DFT results

When Ba1 F6 Pb2 in P-62m is calculated with PBE0, the enthalpy of formation is -2.92 eV per atom.
We ran r²SCAN on Al1 Cr1 Mn1 Os1 in F-43m and found that its enthalpy of formation is -0.19 eV per atom.
When As1 Li1 Mn2 O6 in P1 is calculated with r2SCAN+U, the enthalpy of formation is -1.90 eV per atom.
When Ba2 H3 N1 O6 in P-62m is calculated with HSE, the enthalpy of formation is -1.58 eV per atom.
When I6 Mn1 V1 in Fdd2 is calculated with r2SCAN+rVV10, the enthalpy of formation is -0.63 eV per atom.
When Ge2 Rh2 Sr1 in I4/mmm is calculated with r²SCAN, the enthalpy of formation is -0.85 eV per atom.
We ran GGA-PBE on Ni5 Ti1 in P6/mmm and found that its enthalpy of formation is -0.12 eV per atom.
We ran r2SCAN+rVV10 on As1 Mg1 Na1 in R-3m and found that its enthalpy of formation is -0.77 eV per atom.
When Mn1 O3 V1 in R-3 is calculated with r²SCAN, the enthalpy of formation is -2.40 eV per atom.
We ran r²SCAN on Li13Pd3 in P4/m and found that its enthalpy of formation is -0.20 eV per atom.
When Ge1 Na1 P1 in P6_3mc is calculated with r²SCAN, the enthalpy of formation is -0.36 eV per atom.
When Cl3 Mn2 in F-43m is calculated with r²SCAN, the enthalpy of formation is -1.21 eV per atom.
When Co2 N3 Y3 in I4/mmm is calculated with r²SCAN, the enthalpy of formation is -1.24 eV per atom.
We ran r2SCAN+U on Ba1 Ni3 O6 in Cmcm and found that its enthalpy of formation is -1.41 eV per atom.
We ran r²SCAN on Mn3Ni8Al5 in Pm-3m and found that its enthalpy of formation is -0.53 eV per atom.
We ran r2SCAN+rVV10 on Ag3 Bi2 Rb3 in R-3m and found that its enthalpy of formation is -0.30 eV per atom.
When B1 C1 Mo1 Ta2 in Cmcm is calculated with r²SCAN, the enthalpy of formation is -0.58 eV per atom.
We ran r²SCAN on Mg1 N2 Zr1 in P3m1 and found that its enthalpy of formation is -1.51 eV per atom.
We ran r2SCAN+rVV10 on Mg7Zr3As4Se6 in R3m and found that its enthalpy of formation is -1.34 eV per atom.
We ran r²SCAN on Ac1 Hf1 O6 Ta1 in P312 and found that its enthalpy of formation is -3.59 eV per atom.
When glaserite-type K3ScV2O8 is calculated with r2SCAN+rVV10, the enthalpy of formation is -2.82 eV per atom.
We ran r²SCAN on NaCdOF in P4/mmm and found that its enthalpy of formation is -2.09 eV per atom.
We ran r2SCAN+rVV10 on Be1 P1 Rb1 in P2_1/m and found that its enthalpy of formation is -0.55 eV per atom.
When MnNi3H2 in P4/mmm is calculated with r²SCAN, the enthalpy of formation is -0.11 eV per atom.